Calculated properties

We ran DFT-HSE06 on YCuS2 (space group #8) and found that its calculated band gap is 2.5 eV.